Relaxed structures from a DFT study of interstitial F near the interface of amorphous HfO2 on amorphous InGaZn4O7

They can include metastable forms and reference structures, such as a clean host or a free molecule. Learned potentials proposed many of the starting structures, and made any amorphous part.

A periodic cell (FGa11Hf40In11O157Zn44, charge +1, net moment 2 μB), relaxed in r2SCAN:
264
Lattice="11 0 0 0 11 0 0 0 26.5684" pbc="T T T"
O 4.375 8.62 0.19
O 10.942 7.126 0.559
O 2.88 6.566 0.661
In 1.506 2.545 0.82
O 6.782 8.996 0.894
O 9.722 9.509 0.864
Zn 0.134 10.834 1.036
Zn 7.594 7.269 1.145
Zn 6.093 1.669 1.226
O 4.556 4.226 1.221
O 1.289 4.503 1.461
Zn 2.814 8.422 1.479
O 1.851 10.03 1.457
O 5.153 10.97 1.505
In 8.02 10.505 1.625
F 6.299 5.953 1.802
O 10.863 1.617 1.991
Zn 4.258 6.051 1.981
Zn 3.327 0.099 2.163
O 5.319 3.437 2.189
Zn 10.284 7.991 2.212
O 7.763 1.504 2.318
O 2.656 1.914 2.475
Zn 5.526 9.104 2.482
O 8.918 4.171 2.632
Zn 6.998 4.337 2.74
Ga 9.316 2.397 2.763
O 8.532 7.337 2.818
O 4.192 7.798 2.888
Zn 1.438 5.18 3.217
O 7.064 9.945 3.538
Zn 0.98 1.86 3.697
O 3.459 5.405 3.669
O 0.148 6.553 3.654
In 3.69 3.251 3.781
O 10.313 9.223 3.914
O 4.005 10.615 3.997
In 9.072 5.767 4.138
Zn 5.821 0.237 4.329
O 1.666 3.559 4.432
O 9.952 1.913 4.492
Zn 8.265 8.771 4.527
O 7.095 4.893 4.59
O 2.212 8.392 4.575
Ga 3.598 7.042 4.69
Zn 10.188 10.981 4.743
Ga 0.433 7.993 4.789
O 5.126 2.145 4.858
O 1.29 0.343 5.07
Ga 2.759 10.069 5.169
Zn 6.453 3.389 5.554
O 8.281 7.218 5.673
O 5.084 7.424 5.7
Zn 1.06 4.742 5.929
O 10.063 5 5.86
Zn 9.602 3.099 6.115
Zn 6.538 6.177 6.109
O 8.896 10.376 6.071
O 2.427 6.139 6.24
O 6.023 10.911 6.325
Ga 1.212 1.403 6.625
O 0.114 7.953 6.588
Zn 4.71 1.389 6.674
O 7.815 2.442 6.729
Zn 5.385 9.034 6.736
Ga 7.715 0.525 6.911
O 0.489 3.046 6.925
O 5.365 4.522 6.861
O 3.327 9.522 6.875
O 2.899 1.171 7.334
In 9.474 6.609 7.344
Zn 10.236 9.599 7.373
Zn 3.728 5.321 7.495
Zn 2.008 7.702 7.568
O 0.087 0.365 7.664
O 7.629 5.564 7.959
O 6.364 8.387 8.335
In 6.596 3.69 8.443
Ga 2.701 10.506 8.439
O 5.248 2.048 8.451
O 7.72 0.297 8.723
Zn 0.661 3.918 8.728
O 10.705 5.601 8.734
O 9.423 8.425 8.744
O 3.495 6.932 8.838
O 1.463 9.157 8.808
O 2.627 4.183 8.872
Zn 3.348 2.393 9.18
Ga 0.249 0.964 9.413
Zn 4.651 8.39 9.429
Zn 5.772 0.571 9.574
In 6.75 6.494 9.609
O 4.218 10.287 9.579
O 2.062 0.824 9.779
O 10.688 2.631 9.813
In 7.729 9.377 9.787
O 5.357 4.922 10.026
In 10.971 8.976 10.303
Zn 8.29 1.385 10.409
O 7.382 3.148 10.419
In 3.298 5.538 10.448
O 10.124 10.913 10.367
Ga 10.304 5.947 10.471
O 6.055 8.033 10.85
O 8.448 6.152 10.878
O 4.083 2.127 11.024
O 6.917 0.019 11.071
O 0.572 7.143 11.058
Zn 5.585 3.376 11.363
In 3.348 0.018 11.498
O 8.956 8.897 11.496
Zn 8.434 4.3 11.638
O 10.432 4.582 11.731
Zn 10.786 2.654 11.768
O 1.607 9.832 11.914
O 2.297 4.611 12.08
O 3.72 6.905 12.106
Zn 2.081 7.985 12.161
Zn 9.436 10.658 12.23
O 9.099 1.624 12.283
Zn 2.756 2.689 12.395
Zn 8.309 7.415 12.538
Ga 5.176 7.972 12.558
O 4.715 9.766 12.587
Zn 6.398 10.793 12.914
O 1.025 1.853 12.986
Zn 0.592 5.46 13.068
O 5.152 4.024 13.168
O 3.706 0.97 13.445
O 6.55 7.041 13.407
O 8.196 4.125 13.569
Zn 3.504 5.151 13.601
Zn 1.061 10.896 13.678
O 6.547 1.623 13.772
Ga 8.274 2.289 13.841
O 1.39 7.146 13.763
O 9.542 6.688 13.885
O 10.222 10.002 13.869
Zn 6.492 5.104 13.963
Zn 10.746 8.147 14.298
O 7.156 9.595 14.272
O 2.967 3.232 14.407
O 10.949 4.295 14.648
Zn 4.085 10.28 14.576
Hf 4.816 2.248 14.669
O 4.516 8.226 14.72
O 2.187 9.763 14.889
Hf 1.152 2.719 14.991
O 9.302 1.536 15.17
Hf 9.284 5.274 15.332
Hf 8.738 10.346 15.345
O 3.11 5.782 15.43
Hf 2.575 7.739 15.399
Hf 6.504 7.85 15.506
O 0.968 0.894 15.633
O 7.26 5.904 15.612
O 4.767 0.685 16.003
O 5.12 3.771 16.036
O 0.634 7.972 16.139
O 8.46 8.36 16.098
O 8.207 3.776 16.243
O 7.53 0.462 16.539
O 10.226 10.024 16.62
O 1.856 3.334 16.834
Hf 1.295 10.279 16.858
O 5.355 6.53 17.018
O 5.87 9.079 17.007
Hf 3.413 4.654 17.098
O 9.814 6.031 17.133
Hf 8.739 2.066 17.198
O 2.889 8.746 17.194
Hf 6.6 4.702 17.367
Hf 10.067 8.044 17.424
Hf 5.838 0.043 17.646
O 1.943 0.677 18.1
O 10.252 3.507 18.07
Hf 4.459 7.896 18.186
O 10.142 1.027 18.302
O 7.238 2.821 18.317
O 2.977 6.196 18.355
Hf 0.913 2.292 18.506
O 4.884 4.23 18.506
O 0.306 9.369 18.632
O 7.676 5.793 18.754
O 8.745 8.623 18.923
O 7.475 0.225 19.002
O 4.725 9.846 18.963
O 5.083 1.456 19.218
Hf 9.559 5.087 19.184
O 2.302 3.749 19.288
O 0.306 6.812 19.372
Hf 9.353 10.573 19.538
O 5.612 7.372 19.845
Hf 4.176 3.186 20.08
Hf 1.854 5.632 20.111
Hf 7.19 1.929 20.275
Hf 7.645 7.638 20.288
O 8.618 3.6 20.388
Hf 1.036 8.701 20.352
O 0.609 1.958 20.514
O 2.378 10.248 20.546
Hf 4.34 10.915 20.555
O 10.925 4.632 20.75
O 2.728 7.533 20.674
O 8.96 1.072 20.837
O 8.961 6.354 20.949
O 10.855 10.288 21.042
O 5.893 3.359 21.116
O 3.323 1.609 21.203
O 3.622 5.003 21.212
O 8.329 9.464 21.299
O 6.16 0.451 21.422
Hf 9.989 2.691 21.559
Hf 4.682 7.313 21.683
Hf 1.546 0.646 21.792
O 4.694 9.38 21.894
O 10.924 7.927 22.069
O 6.698 7.901 22.173
O 1.406 5.881 22.34
Hf 10.227 5.839 22.454
O 7.878 2.472 22.699
Hf 6.571 9.972 22.706
O 5.712 5.841 22.793
Hf 9.852 9.807 22.825
O 10.823 1.121 22.938
Hf 6.585 4.024 22.928
O 1.804 3.244 23.002
O 1.596 9.675 22.999
O 10.319 3.882 23.203
Hf 3.007 4.685 23.169
O 3.554 7.232 23.382
Hf 1.534 7.677 23.439
O 8.284 5.421 23.451
O 8.265 10.818 23.587
O 2.313 0.923 23.744
O 4.681 3.453 23.683
O 8.795 8.205 23.802
Hf 7.094 7.009 24.138
O 5.731 0.454 24.178
Hf 0.556 2.438 24.463
O 10.972 6.684 24.495
O 5.972 8.757 24.542
Hf 7.738 1.461 24.633
Hf 4.004 1.738 24.692
O 10.74 9.648 24.731
Zn 9.145 4.091 24.896
O 2.524 5.615 24.922
O 7.154 3.554 24.964
Hf 1.782 10.381 24.998
O 9.511 2.088 25.112
O 2.118 8.374 25.275
O 5.577 6.038 25.464
Hf 3.914 7.185 25.49
O 2.475 2.815 25.569
Hf 9.854 8.071 25.637
O 0.031 4.06 25.73
O 3.641 10.936 25.688
O 8.2 6.936 25.934
O 0.797 0.883 26.018
Zn 5.556 4.177 25.964
Hf 5.542 10.145 26.058
O 5.202 2.299 26.22
O 7.269 0.403 26.357
Hf 1.081 5.659 26.392

A periodic cell (FGa11Hf40In11O157Zn44, net moment 1 μB), relaxed in r2SCAN:
264
Lattice="11 0 0 0 11 0 0 0 26.5684" pbc="T T T"
F 4.312 8.701 0.412
O 10.86 7.083 0.601
O 2.886 6.616 0.684
In 1.493 2.547 0.81
O 6.68 8.968 0.884
O 9.673 9.514 0.91
Zn 0.118 10.808 1.04
Zn 7.314 7.139 1.13
O 6.152 5.573 1.346
Zn 5.905 1.872 1.41
O 1.304 4.509 1.406
O 5.265 0.021 1.516
O 1.821 9.943 1.498
In 7.909 10.52 1.564
Zn 2.619 8.279 1.813
Zn 4.385 6.041 1.939
Zn 3.36 0.086 1.976
O 10.87 1.605 1.999
Zn 10.108 7.952 2.2
O 7.811 1.465 2.266
O 2.645 1.863 2.423
Zn 5.5 9.165 2.561
O 5.471 3.222 2.695
O 8.918 4.143 2.68
Zn 6.946 4.407 2.702
Ga 9.304 2.372 2.755
O 8.379 7.268 2.809
O 4.226 7.782 2.921
Zn 1.438 5.156 3.174
O 3.426 5.401 3.576
O 0.108 6.502 3.649
O 7.041 9.967 3.583
Zn 0.998 1.812 3.675
In 3.727 3.209 3.718
O 10.255 9.169 3.92
O 3.996 10.548 3.905
In 9.047 5.72 4.132
Zn 5.764 0.265 4.357
O 1.699 3.515 4.395
O 9.955 1.869 4.497
O 2.181 8.34 4.491
Zn 8.194 8.708 4.482
O 7.113 4.877 4.647
Ga 3.603 6.979 4.652
Zn 10.132 10.942 4.706
Ga 0.398 7.949 4.767
O 4.984 2.042 5.047
O 1.292 0.297 5.058
Ga 2.756 10.021 5.096
Zn 6.342 3.347 5.435
O 8.293 7.205 5.684
O 5.055 7.354 5.724
Zn 1.058 4.679 5.883
O 10.064 4.959 5.864
Zn 9.565 3.063 6.084
Zn 6.545 6.131 6.114
O 8.898 10.376 6.097
O 2.417 6.091 6.217
O 6.01 10.831 6.36
Ga 1.195 1.341 6.616
O 0.122 7.928 6.575
O 7.768 2.407 6.71
Zn 5.371 8.972 6.731
Zn 4.683 1.282 6.782
O 3.288 9.487 6.828
Ga 7.689 0.491 6.924
O 0.48 2.991 6.899
O 5.354 4.484 6.868
In 9.482 6.57 7.332
O 2.856 1.123 7.394
Zn 10.213 9.561 7.364
Zn 3.726 5.292 7.479
Zn 2.011 7.671 7.537
O 0.108 0.3 7.687
O 7.639 5.516 7.962
O 6.362 8.332 8.332
In 6.599 3.635 8.396
Ga 2.68 10.457 8.443
O 5.243 2.006 8.505
O 7.709 0.26 8.738
Zn 0.656 3.873 8.698
O 10.71 5.563 8.722
O 9.423 8.383 8.744
O 3.499 6.896 8.821
O 1.474 9.095 8.822
O 2.62 4.145 8.868
Zn 3.329 2.355 9.207
Ga 0.255 0.919 9.429
Zn 4.655 8.349 9.441
Zn 5.762 0.535 9.628
In 6.755 6.445 9.604
O 4.211 10.243 9.567
O 2.059 0.773 9.823
O 10.688 2.592 9.796
In 7.725 9.334 9.792
O 5.356 4.886 10.014
In 10.973 8.94 10.314
Zn 8.288 1.345 10.424
O 7.386 3.112 10.39
In 3.302 5.511 10.438
O 10.118 10.876 10.377
Ga 10.307 5.907 10.459
O 6.073 7.988 10.843
O 8.454 6.111 10.869
O 4.098 2.087 11.034
O 0.569 7.101 11.059
O 6.926 10.976 11.093
Zn 5.594 3.355 11.357
O 8.962 8.856 11.49
In 3.343 10.976 11.522
Zn 8.437 4.254 11.626
O 10.438 4.54 11.709
Zn 10.784 2.614 11.76
O 1.599 9.782 11.907
O 2.308 4.59 12.062
O 3.733 6.892 12.07
Zn 2.087 7.947 12.176
Zn 9.428 10.617 12.248
O 9.097 1.59 12.294
Zn 2.762 2.661 12.378
Zn 8.332 7.375 12.545
Ga 5.189 7.939 12.569
O 4.734 9.727 12.56
O 1.045 1.8 12.937
Zn 6.393 10.774 12.946
Zn 0.58 5.438 13.061
O 5.166 4.008 13.161
O 6.576 7.023 13.408
O 3.747 0.913 13.462
O 8.194 4.091 13.546
Zn 3.497 5.102 13.613
Zn 1.061 10.842 13.68
O 6.556 1.606 13.786
O 1.415 7.098 13.772
Ga 8.288 2.262 13.875
O 9.575 6.64 13.874
O 10.226 9.949 13.872
Zn 6.5 5.082 13.974
Zn 10.766 8.1 14.344
O 7.194 9.589 14.282
O 2.972 3.188 14.362
O 10.943 4.242 14.601
Zn 4.096 10.245 14.597
Hf 4.823 2.225 14.681
O 4.545 8.202 14.712
O 2.203 9.694 14.864
Hf 1.152 2.672 14.961
O 9.332 1.507 15.188
Hf 9.291 5.219 15.324
O 3.139 5.735 15.435
Hf 2.604 7.687 15.422
Hf 8.776 10.318 15.383
Hf 6.542 7.845 15.524
O 1.004 0.832 15.566
O 7.288 5.89 15.599
O 4.786 0.686 16.034
O 5.125 3.751 16.054
O 8.493 8.337 16.12
O 8.172 3.726 16.202
O 0.674 7.905 16.158
O 7.556 0.441 16.564
O 10.29 9.973 16.622
O 1.856 3.297 16.761
Hf 1.345 10.262 16.85
O 5.422 6.58 17.009
O 5.904 9.107 17.013
Hf 3.419 4.604 17.133
O 9.823 6.001 17.096
O 2.938 8.773 17.175
Hf 8.74 2.064 17.253
Hf 6.631 4.724 17.383
Hf 10.135 8.011 17.48
Hf 5.869 0.078 17.678
O 10.258 3.475 17.948
O 1.979 0.694 18.048
Hf 4.506 7.933 18.176
O 10.188 1.01 18.293
O 2.987 6.229 18.296
O 7.305 2.929 18.389
Hf 0.943 2.3 18.485
O 4.942 4.301 18.513
O 0.409 9.354 18.633
O 7.728 5.871 18.76
O 8.78 8.674 18.927
O 7.541 0.37 19.039
O 4.772 9.875 18.989
O 2.439 3.769 19.104
Hf 9.668 5.085 19.138
O 5.096 1.49 19.207
O 0.248 6.795 19.263
Hf 9.38 10.638 19.596
O 5.605 7.362 19.837
Hf 1.853 5.634 20.024
Hf 4.219 3.204 20.076
Hf 7.677 7.565 20.203
Hf 7.29 2.045 20.406
O 8.759 3.659 20.411
O 0.175 4.44 20.4
Hf 1.099 8.781 20.382
O 0.763 1.879 20.467
Hf 4.41 10.976 20.586
O 2.728 7.52 20.658
O 2.454 10.282 20.659
O 9.08 1.189 20.885
O 9.044 6.354 20.931
O 10.907 10.339 21.044
O 5.919 3.508 21.086
O 3.403 1.664 21.241
O 3.456 4.893 21.253
O 8.38 9.504 21.287
O 6.219 0.509 21.443
Hf 10.242 2.822 21.492
Hf 4.672 7.372 21.686
Hf 1.646 0.713 21.916
O 4.814 9.405 21.86
O 10.958 7.992 22.046
O 6.765 7.857 22.11
O 1.259 5.869 22.334
Hf 6.751 9.917 22.566
O 7.648 2.494 22.691
Hf 9.965 6.098 22.703
O 1.51 3.087 22.839
O 5.583 5.915 22.804
Hf 9.98 9.884 22.867
O 10.839 1.11 22.961
Hf 6.409 4.078 23.01
O 10.168 4.069 23.101
Hf 2.723 4.554 23.138
O 1.483 9.716 23.077
O 3.501 7.476 23.368
Hf 1.485 7.647 23.444
O 8.107 5.476 23.502
O 8.299 10.854 23.549
O 4.489 3.495 23.628
O 8.961 8.058 23.683
O 2.456 0.925 23.853
Hf 7.022 7.11 24.171
O 5.628 0.757 24.395
Hf 0.429 2.409 24.534
O 6.369 9.024 24.486
Hf 7.69 1.497 24.564
O 10.918 6.675 24.551
O 2.463 5.764 24.807
O 3.884 9.529 24.771
O 10.675 9.75 24.814
Hf 4.02 1.959 24.935
Zn 9.055 4.128 24.893
O 7.067 3.59 25.004
O 9.467 2.129 25.097
Hf 1.893 10.35 25.057
O 5.468 6.361 25.399
O 1.79 8.27 25.396
O 2.282 3.042 25.467
Hf 3.746 7.388 25.458
O 10.914 4.149 25.686
Hf 9.85 8.117 25.68
O 8.161 7.049 25.93
Hf 5.556 10.27 26
O 3.579 0.231 26.14
O 0.827 0.901 26.055
O 7.277 0.402 26.276
Zn 5.828 4.517 26.266
Hf 1.046 5.697 26.348
O 4.939 2.784 26.506

A periodic cell (FGa11Hf40In11O157Zn44, charge -1), relaxed in r2SCAN:
264
Lattice="11 0 0 0 11 0 0 0 26.5684" pbc="T T T"
O 4.409 8.701 0.017
O 2.977 6.531 0.542
O 10.826 7.251 0.506
In 1.72 2.663 0.721
Zn 5.776 1.674 1.081
Zn 7.502 6.507 1.113
O 9.739 9.615 1.104
O 1.844 10.068 1.09
Zn 0.067 10.98 1.07
O 1.339 4.596 1.33
Zn 2.738 8.392 1.274
O 6.116 5.071 1.425
O 5.416 10.679 1.444
In 7.804 10.41 1.577
Zn 3.448 0.065 1.73
F 6.073 7.632 1.848
Zn 4.523 6.214 1.914
O 0.156 1.737 1.995
Zn 10.288 7.977 2.239
O 2.889 1.886 2.284
O 8.932 3.988 2.629
O 8.578 7.073 2.689
Zn 6.947 3.942 2.751
O 8.557 0.85 2.878
O 5.83 2.335 2.884
Ga 9.607 2.341 2.851
O 3.73 7.84 2.904
Zn 5.221 9.117 2.91
Zn 1.649 5.213 3.089
O 3.694 5.338 3.546
O 6.982 9.782 3.51
Zn 1.226 1.79 3.678
In 3.901 3.191 3.651
O 0.305 6.549 3.657
O 4.119 10.621 3.808
O 10.226 9.138 3.954
Zn 5.859 0.603 4.125
In 9.108 5.593 4.068
O 1.824 3.571 4.272
Zn 8.165 8.488 4.252
Zn 9.595 0.012 4.379
O 7.105 4.772 4.548
O 10.249 1.951 4.609
Ga 3.515 7.014 4.649
Ga 0.439 8.018 4.8
O 2.216 8.467 4.969
O 1.6 0.449 5.063
Ga 2.945 10.158 5.12
O 4.835 2.28 5.264
O 5.098 7.527 5.491
Zn 6.345 3.389 5.617
O 8.245 7.112 5.604
Zn 1.121 4.648 5.765
O 10.116 4.975 5.811
Zn 6.471 6.19 5.85
O 6.147 0.001 6.127
Zn 9.658 3.075 6.123
O 8.944 10.501 6.11
O 2.475 6.062 6.173
Ga 1.219 1.398 6.589
O 0.059 7.888 6.598
Zn 5.553 9.102 6.579
Zn 4.643 1.138 6.799
O 7.845 2.506 6.759
O 3.684 9.934 6.836
Ga 7.731 0.591 6.915
O 0.565 3.074 6.914
O 5.506 4.731 6.942
In 9.481 6.556 7.286
Zn 10.224 9.623 7.281
O 2.828 1.296 7.535
Zn 3.766 5.307 7.487
Zn 1.881 7.55 7.564
O 0.154 0.347 7.676
O 7.854 5.449 8.134
O 6.401 8.387 8.239
In 6.678 3.675 8.444
Ga 2.735 10.543 8.446
O 5.305 2.057 8.467
O 7.691 0.313 8.728
Zn 0.72 3.945 8.689
O 10.828 5.669 8.701
O 9.44 8.458 8.714
O 1.552 9.129 8.713
O 3.489 6.933 8.778
O 2.685 4.214 8.886
Zn 3.37 2.403 9.188
Zn 4.675 8.4 9.288
Ga 0.289 0.973 9.409
Zn 5.765 0.606 9.646
In 6.81 6.491 9.563
O 4.244 10.282 9.605
O 10.755 2.654 9.788
In 7.748 9.389 9.752
O 2.057 0.755 9.897
O 5.405 4.946 10.046
In 0.009 9.003 10.226
Zn 8.297 1.359 10.441
O 7.407 3.13 10.444
In 3.347 5.559 10.441
Ga 10.333 5.961 10.433
O 10.131 10.931 10.352
O 6.083 8.04 10.751
O 8.491 6.169 10.887
O 4.111 2.126 11.021
O 0.58 7.178 11.016
O 6.932 0.006 11.098
Zn 5.601 3.386 11.363
O 8.966 8.908 11.469
In 3.345 10.977 11.523
Zn 8.463 4.314 11.624
Zn 10.8 2.65 11.746
O 10.466 4.588 11.694
O 1.584 9.802 11.913
O 3.733 6.949 12.037
O 2.333 4.614 12.074
Zn 2.067 7.966 12.165
Zn 9.471 10.636 12.236
O 9.125 1.61 12.299
Zn 2.759 2.667 12.373
Zn 8.347 7.431 12.529
Ga 5.222 7.965 12.458
O 4.744 9.735 12.584
Zn 6.407 10.787 12.948
O 1.032 1.826 12.956
Zn 0.596 5.433 13.072
O 5.154 4.019 13.173
O 3.739 0.928 13.445
O 6.564 7.064 13.366
O 8.191 4.112 13.541
Zn 3.486 5.078 13.647
Zn 1.053 10.86 13.683
O 6.556 1.621 13.794
O 1.399 7.107 13.759
Ga 8.289 2.277 13.86
Zn 6.492 5.125 13.925
O 9.55 6.674 13.875
O 10.21 9.969 13.893
Zn 10.757 8.117 14.342
O 7.167 9.603 14.311
O 2.949 3.18 14.383
O 10.927 4.259 14.618
Zn 4.088 10.245 14.595
Hf 4.812 2.225 14.687
O 4.524 8.216 14.768
O 2.183 9.709 14.863
Hf 1.127 2.673 14.982
O 9.317 1.53 15.195
Hf 9.257 5.247 15.307
O 3.091 5.735 15.444
Hf 2.591 7.7 15.408
Hf 8.758 10.309 15.409
Hf 6.501 7.86 15.531
O 0.988 0.835 15.599
O 7.233 5.9 15.577
O 4.772 0.674 16.023
O 5.076 3.751 16.051
O 8.469 8.339 16.131
O 8.159 3.756 16.213
O 0.649 7.909 16.154
O 7.546 0.439 16.588
O 10.273 9.964 16.655
O 1.819 3.279 16.801
Hf 1.32 10.239 16.866
O 5.363 6.554 17.021
Hf 3.35 4.62 17.149
O 9.771 5.998 17.085
O 5.89 9.082 17.063
Hf 8.719 2.076 17.227
O 2.899 8.758 17.17
Hf 6.566 4.71 17.358
Hf 10.12 7.984 17.497
Hf 5.829 0.053 17.696
O 10.23 3.482 18.043
O 1.925 0.652 18.108
Hf 4.446 7.905 18.2
O 10.108 0.994 18.314
O 7.224 2.852 18.332
O 2.944 6.218 18.334
Hf 0.874 2.258 18.523
O 4.859 4.261 18.506
O 7.658 5.825 18.732
O 0.406 9.298 18.669
O 8.765 8.653 18.938
O 4.649 9.885 18.976
O 7.434 0.255 19.068
O 5.066 1.482 19.233
O 2.279 3.785 19.192
Hf 9.56 5.098 19.165
O 0.174 6.695 19.229
Hf 9.305 10.599 19.628
O 5.554 7.357 19.841
Hf 4.132 3.222 20.099
Hf 1.774 5.64 20.104
Hf 7.617 7.605 20.238
Hf 7.169 1.99 20.336
O 8.629 3.619 20.386
O 0.574 1.934 20.502
Hf 1.048 8.817 20.456
O 2.667 7.524 20.643
Hf 4.328 10.979 20.591
O 10.918 4.612 20.732
O 2.372 10.297 20.771
O 8.936 1.133 20.882
O 8.956 6.365 20.902
O 5.869 3.463 21.074
O 10.811 10.347 21.101
O 3.29 1.678 21.19
O 3.44 4.867 21.279
O 8.303 9.495 21.313
O 6.13 0.52 21.482
Hf 10.007 2.751 21.567
Hf 4.631 7.366 21.715
O 4.781 9.402 21.805
Hf 1.522 0.769 21.965
O 10.883 7.939 22.047
O 6.721 7.834 22.104
O 1.329 5.857 22.329
Hf 10.138 5.878 22.493
Hf 6.678 9.926 22.615
O 7.754 2.533 22.687
O 1.481 2.985 22.806
O 5.538 5.9 22.846
Hf 6.437 4.074 22.953
Hf 9.934 9.869 22.997
O 10.724 1.109 23.051
O 10.157 3.953 23.233
Hf 2.714 4.434 23.189
O 1.238 9.733 23.177
O 8.123 5.482 23.329
O 3.463 7.563 23.345
Hf 1.419 7.651 23.51
O 4.509 3.408 23.555
O 8.233 10.884 23.627
O 2.538 0.744 23.784
O 8.671 8.312 23.915
Hf 7.033 7.027 24.139
O 5.694 0.599 24.336
O 5.869 8.813 24.313
O 10.838 6.704 24.427
Hf 7.717 1.591 24.611
Hf 0.269 2.573 24.556
O 2.391 5.765 24.728
Hf 4.011 1.794 24.797
O 6.99 3.588 24.946
O 10.587 9.734 24.999
Zn 8.957 4.539 25.113
Hf 1.757 10.414 25.196
O 9.399 2.233 25.271
O 2.274 3.051 25.252
O 5.583 6.175 25.432
Hf 3.906 7.246 25.367
O 2.011 8.376 25.35
O 10.878 4.271 25.732
O 8.286 6.461 25.882
Hf 9.431 8.329 25.895
Hf 5.69 10.12 25.929
O 3.637 0.133 25.973
O 0.789 1.047 26.019
Zn 5.704 4.359 26.225
Hf 1.007 5.835 26.301
O 7.155 0.793 26.503
O 4.677 2.724 26.48
O 7.504 9.096 26.451
